Computed values

Crystal & Space group & Functional & Calculated minimum direct band gap [eV] \\
\hline
CeYCl3 & C2/m & HSE06 hybrid DFT & 1.16 \\